Simulation summary

GaSe, two-dimensional (2D) nanosheet, uniaxially strained in-plane by -3%, normal to a shortest lattice vector by GGA-PBE → calculated lowest direct band-gap energy E<sub>dir</sub> 2.140 eV
AuSbO2 [P4mm] by r2SCAN+D3(BJ) → conduction-band effective mass 0.29 m_e